Simulation summary

- Σ = 11 (554)/(-1-18) asymmetrical tilt boundary about the [1-10] axis in f.c.c. copper: RPBE (remark: the same calculation in r2SCAN missed its lab check; may depend on the cell's size) γGB 0.546 J m⁻²
- neutral F atom interacting with a neutral In atom in vacuum, b = 0 trajectory on the lowest electronic state found, as a function of relative translational energy: scalar-relativistic PBE0 (remark: not checked against measurements) minimum approach distance at an energy of 1 eV 1.472 Å, minimum approach distance at an energy of 3 eV 1.427 Å, minimum approach distance at an energy of 10 eV 1.321 Å, minimum approach distance at an energy of 30 eV 1.162 Å, minimum approach distance at an energy of 100 eV 0.923 Å, minimum approach distance at an energy of 300 eV 0.693 Å
- amorphous multicomponent oxide with In, Ga and Zn cations in a mole ratio of 5:1:3, In atom (bonded to 6 O; 3.82 Å from the defect) at an O vacancy holding one H (charge +1; as H on metal; the missing O was bonded to 3 In and 1 Zn; nearest metals In at 1.9 Å, In at 2.5 Å, In at 2.5 Å, Zn at 2.6 Å and In at 3.3 Å): r²SCAN (remark: not checked against measurements; a learned potential made the glass; includes a lasting rearrangement of the glass; without the cell's charged background, about 0.2 eV higher per unit of positive charge; with the core hole its sign may differ) In 1s XPS binding energy shift (initial-state approximation) referenced to the mean of all In sites in the defect-free film 0.17 eV, initial-state In 1s core-level shift (CLS) from the same atom's binding energy in the pristine structure -0.01 eV
- the gas-phase dissociative ionization e⁻ + Al(MeCp)Me → AlMe⁺ + MeCp + 2 e⁻: PBE0-D3(BJ)//ωB97X-D3(BJ) (remark: not checked against measurements) Eth (thermochemical, 0 K) 9.71 eV
- the reaction Rh(CH2CHCH2)3(g) + 9 NH3(g) → Rh(s) + 9 HCN(g) + 33/2 H2(g): ωB97M(2) with measured sublimation enthalpies (remark: the same calculation in ωB97M-V missed its lab check) heat of reaction at 298 K (ΔH) 14.71 eV
- Ti-doped monoclinic ZrO2 (P21/c) with 18.8% of cation sites substituted, zero stress, one Zr26Ti6O64 special quasirandom structure (SQS): r²SCAN+rVV10 (remark: not checked against measurements) energy relative to the polar orthorhombic Pca2_1 phase -45.5 meV per formula unit
- reaction of adsorbed Al(CH3CH(CH2)CH3)2 with adsorbed RhCl(CO)2 to give adsorbed Al(CH3CH(CH2)CH3)2Cl and Rh(CO)2 on the Al/Rh-terminated (110) surface of RhAl: r²SCAN+rVV10//rev-vdW-DF2 (remark: this method puts whole depositions too far uphill; an adsorbate has partly split) ΔE of reaction with adsorbates at infinite separation -0.71 eV
- Ga-Zn-O in the amorphous phase (Ga:Zn at. ratio 1:5), O atom (bonded to 1 Ga and 2 Zn; 2.83 Å from the defect) at an O vacancy holding one H (charge +1; as H on metal; the missing O was bonded to 1 Ga and 3 Zn; nearest metals Zn at 1.5 Å, Zn at 2.1 Å, Zn at 2.1 Å, Ga at 2.4 Å and Zn at 3.4 Å): r²SCAN (remark: not checked against measurements; a learned potential made the glass; without the cell's charged background, about 0.2 eV higher per unit of positive charge; with the core hole its sign may differ) O 1s XPS binding energy shift (initial-state approximation) referenced to the mean of all O sites in the defect-free film -0.70 eV, initial-state O 1s core-level shift (CLS) from the same atom's binding energy in the pristine structure 0.16 eV
- bare Cu2O(111) surface, ordered monolayer of the amine C4H11N (R-NH2 → RNH2*, R = butyl): r²SCAN+rVV10 on rev-vdW-DF2 geometries (remark: not checked against measurements; a non-stoichiometric surface may be more stable; a small difference, which magnifies errors; at one density or more, not every molecule is bonded to the surface; at one density or more, includes a rearrangement of the surface) ΔE per added molecule (3.23 → 4.84 molecules/nm², ΔE < 0 favorable) -0.8 eV
- Sn at the symmetric (10-12)[1-210] tilt GB in Ru (hcp), substituted for Ru, areal solute concentration 2.92 atoms/nm²: r²SCAN shortest Sn–Ru interatomic distance 2.64 Å, tin solute charge by Bader partitioning 0.63 e, expansion normal to the boundary relative to the clean boundary 0.15 Å
- amorphous InGaZnO4 of low density (5.53 g/cm³), In atom (neighbours O at 2.05, 2.06, 2.11, 2.18 and 2.49 Å; nearest metal Ga at 3.01 Å; 4.38 Å from the defect) at an O vacancy (charge +1; the missing O was bonded to 2 In and 1 Ga; nearest metals In at 2.0 Å, In at 2.2 Å, Ga at 2.8 Å, Zn at 3.8 Å and Zn at 4.0 Å): HSE06 on r²SCAN geometries (remark: a learned potential made the glass; this form is never the stable one in HSE06) s-orbital spin population in the atom's PAW sphere 0.004 electrons, l = 1 projected spin population in the atom's PAW augmentation sphere 0.000 electrons, d-projected spin population within the atomic PAW sphere 0.001 electrons
- amorphous SiO2 containing one OH for every six silicon atoms (simulated as Si36O75H6), reaction Si-OH + HF → Si-F + H2O of one molecule with one Si-OH bond, at one 1.62 Å bond picked for a low transition state, with the attacked Si bonded to 4 O, and the leaving O to 1 H and 1 Si at an angle of 122° to the bond, with the molecule beside it, before it reacts: r²SCAN+rVV10 (remark: the glass is a bond-switching model) q_Bader(attacked Si) 3.26 e, Bader charge of the leaving oxygen -1.47 e, Bader effective charge of the F atom originating from the molecule -0.82 e, Bader effective charge of the H atom that undergoes transfer 0.77 e
- SiO2/Si(001) stack (structure 3), O atom (bonded to 2 Si at 1.63 to 1.64 Å with an angle of 131°; 5.3 Å from the defect's centre; 1.6 Å into the amorphous SiO2 from the interface) at a regular Si-Si bond with added F (charge +1; 0.6 Å into the Si from the interface) in a stack: HSE06 ΔSCF (remark: atoms' shifts narrowly missed their lab check; one small model of the interface; the passivant doesn't stay bonded at the defect; the named bond stays whole, and another breaks) ΔBE(O 1s) vs. the interior mean of defect-free amorphous SiO2 -0.43 eV
- aqueous-phase reaction of F⁻ with Si(GeH3)(SiH3)(OH)-H (SiGe cluster model) that breaks the Si-H bond, 3 added explicit waters, c(etchant) = 1 mol/L, along the associative path: LC-ωPBE-D3(BJ)/SMD//B3LYP-D4 (remark: this method missed its lab check; the change with temperature is unreliable) per-bond log10 TST rate (rate in s⁻¹) for 1 M etchant at T = 80 °C -2.8
- rhombohedral yttrium oxyfluoride (space group R-3m, no. 166), boron interstitial (B_i): DD-RSH-CAM (remark: a lower state may be missing; a charge may not be stable; the host's gap may be too wide; this method missed its lab check) acceptor ionization energy (0/−) 6.30 eV, (0/−) CTL below the CBM 2.22 eV, (−/2−) CTL above the VBM 6.38 eV, (−/2−) CTL below the CBM 2.14 eV
- gaseous As4⁺, doublet, cation of: tetraarsenic: ωB97X-D3(BJ) ZPE 0.098 eV
- C–O bond scission of adsorbed CO to C* and O* on Mo(111): harmonic transition-state theory on optB88-vdW//rev-vdW-DF2 (remark: the same calculation in rev-vdW-DF2 missed its lab check on barriers) lg(k_fwd/s⁻¹) at 200 °C 6.4, lg(k_fwd/s⁻¹) at 300 °C 7.5, lg(k_fwd/s⁻¹) at 400 °C 8.3, log10 of the site-normalized backward rate constant in s⁻¹ at unit coverages, 300 °C -0.1, log10 of the reactive sticking coefficient at 300 °C 0.0
- amorphous In-Ga-Zn oxide (In:Ga:Zn = 1:3:2), Zn atom (bonded to 5 O; 2.72 Å from the defect) at interstitial H (charge -1; as a hydroxyl; nearest metals Zn at 2.4 Å, In at 2.7 Å, Ga at 2.7 Å, Zn at 2.7 Å and In at 2.8 Å): r²SCAN (remark: such values missed their lab check; a learned potential made the glass; metals trap two of the electrons, and in HSE06 such forms are almost never as stable as charge +1; includes a lasting rearrangement of the glass) zinc-67 quadrupolar coupling C_Q -27.2 MHz, electric-field-gradient (EFG) asymmetry η 0.50
- Ga-Zn-O in the amorphous phase (Ga:Zn at. ratio 5:1), Ga atom (bonded to 4 O; 3.49 Å from the defect) at interstitial H (charge -1; as a hydroxyl; nearest metals Ga at 2.4 Å, Ga at 2.6 Å, Ga at 2.6 Å, Ga at 2.8 Å and Zn at 2.8 Å): HSE06 on r²SCAN geometries (remark: such values missed their lab check; a learned potential made the glass; it may ionize in a larger cell; metals trap two of the electrons, and in HSE06 such forms are almost never as stable as charge +1; includes a lasting rearrangement of the glass) ⁷¹Ga C_Q -10.1 MHz
- m-hafnium oxide, titanium replacing hafnium (Ti_Hf), charge -1, spin 1/2, about C1 symmetry, nucleus: O with 2 Hf at 2.00 to 2.09 Å and 1 Ti at 2.05 Å, 2.05 Å from the atom with the most spin: HSE local p-channel spin population (PAW-sphere projection) 0.001 electrons
- interstitial H at the coincidence interface of tetragonal MoSi2(110) with Si-terminated 3C-SiC(111), one solute atom per 0.71 nm², matched at 4:9 surface cells, rotated by 0.1°, SiC strained by -2% and -2.3%: RPBE (remark: the same calculation in r2SCAN missed its lab check; an idealized interface, with no sites tried inside the SiC) Rice-Wang embrittlement energy per solute atom, signed negative for embrittlers and positive for cohesion enhancers, solute ending up on the MoSi2 fracture surface -0.21 eV
- β-Si3N4(0001) with 6.0 × 10¹⁴ cm⁻² OH and 6.0 × 10¹⁴ cm⁻² NH, reaction Hacac → acac* + H* (by O-H scission, opening one of the surface's Si-N bonds; Hacac = acetylacetone (enol)), lateral cell area: 1.50 nm²: rev-vdW-DF2//r²SCAN+rVV10 (remark: r2SCAN+rVV10 missed its lab check on barriers; the slab has a lower form) energy barrier with respect to the adsorbed state 2.03 eV, ETS − E(separated reactants) 1.33 eV
- ferroelectric Pca2_1 ZrO2(001) film sandwiched between W(110) electrodes under short-circuit conditions, 4 cation planes thick, bcc W strained to fit the film, abrupt single-domain model, polarization counted from cubic fluorite, at the interface that the polarization points away from: r²SCAN+rVV10 (remark: not checked against measurements) vertical distance between the outermost film cations and the electrode's surface plane 2.80 Å, interface-plane rumpling on the electrode side 0.24 Å, total Bader charge in the interface-side half of the electrode slab 3.15 e/nm², average net charge on the film's outermost oxygen atoms from Bader analysis -1.25 e, largest outward offset of the film's O from its terminal cation layer 1.40 Å
- neutral Br atom interacting with a neutral Rh atom in vacuum, lowest-lying state found, classical elastic scattering, repulsive part of the interaction, vs. relative kinetic energy: scalar-relativistic CCSD(T) (remark: not checked against measurements) MTCS at 100 eV 4.50 Å², MTCS at 300 eV 2.95 Å², MTCS at 1000 eV 1.63 Å², MTCS at 3000 eV 0.851 Å²
- neutral He atom interacting with a neutral Ni atom in vacuum, unrestricted formalism, lowest electronic state obtained: scalar-relativistic r²SCAN spin-squared expectation value ⟨S²⟩ at 1.2 Å 0.16, spin-squared expectation value ⟨S²⟩ at 1.3 Å 0.47, spin-squared expectation value ⟨S²⟩ at 1.4 Å 0.66, spin-squared expectation value ⟨S²⟩ at 1.5 Å 2.01, spin-squared expectation value ⟨S²⟩ at 1.6 Å 2.01, spin-squared expectation value ⟨S²⟩ at 1.8 Å 2.01
- In-Zn-O in the amorphous phase (In:Zn at. ratio 1:1), Zn atom (neighbours O at 1.89, 1.93 and 1.99 Å; H at 1.66 Å; nearest metal Zn at 2.95 Å; 1.66 Å from the defect) at interstitial H (charge -1; as H on metal; nearest metals Zn at 1.7 Å, In at 1.9 Å, Zn at 2.5 Å, Zn at 3.2 Å and In at 3.3 Å): r²SCAN ΔSCF (remark: not checked against measurements; a learned potential made the glass; usually not the lowest form at this charge; without the cell's charged background, about 0.2 eV higher per unit of positive charge) ΔBE(Zn 2p) relative to the Zn mean in the defect-free film -0.24 eV
- TiCpCl adsorbed on Al-terminated Al3Ti(110): RPBE//rev-vdW-DF2 (remark: the same calculation in rev-vdW-DF2 missed its lab check) formation energy ΔEf with respect to solid titanium and gaseous CH4, HCl and H2 3.97 eV
- NH2/H-terminated Si(100)-(2×1) (one of each per dimer, all NH2 on the same side of the dimer row), Cl atom (bonded to Si of the surface) of reacted ClF3 (split into Cl (on Si) and 3 × F (on Si)), surface coverage 0.85 nm⁻²: r²SCAN+rVV10 (remark: other products may be lower) bond length between adsorbate Cl and surface Si 2.06 Å, height z (z = 0 at the top heavy atom of the adsorbate-free surface) 0.9 Å
- polar orthorhombic (Pca21) ZrO2 with Mg on 9.38% of the cation sites and compensating vacancies on 4.69% of the O sites, stress-free, one quasi-random Zr29Mg3O61 cell: HSE (remark: not checked against measurements; a more distorted form of the stress-free polar phase is lower) lattice constant a 5.214 Å, b lattice parameter 5.075 Å, lattice constant c 5.084 Å
- the gas-phase dissociation SiH3(CH2Ph) → SiH2(CH2Ph) + H: B2GP-PLYP-D3(BJ)//ωB97X-D3(BJ) (remark: not checked against measurements) D_0 3.83 eV
- Al-terminated θ-CuAl2(110) under a thin melt-quenched SiO2 layer, layer of 39 atoms per nm², mean of 2 samples, cut with its top layer 1.35 Å above the next (Al) layer, termination variant 1, 163 Å² surface cell: LAK + Boltzmann transport (remark: the same calculation in r2SCAN missed its lab check on pure metals; a learned potential made the layer) surface diffuseness 1 − p (0 = fully specular) 0.781, one surface's contribution to (ρ − ρ0)d in a thick film, averaged over all current directions 10.50 μΩ cm nm, surface-scattering contribution to the resistivity–thickness product per surface, thick-film limit, current along [001] 9.79 μΩ cm nm, surface-scattering contribution to the resistivity–thickness product per surface, thick-film limit, current along [1-10] 11.21 μΩ cm nm
- polar orthorhombic (Pca21) Hf0.5Zr0.5O2 with Ta on 3.12% of the cation sites and N on 1.56% of the anion sites, zero stress, single Zr16Hf15TaO63N SQS, homogeneous polarization switching via Pbcm, O ions crossing the cation planes: r²SCAN+rVV10 volume per cation site at the transition state 32.66 Å^3, computed energy band gap (at the transition state) 4.08 eV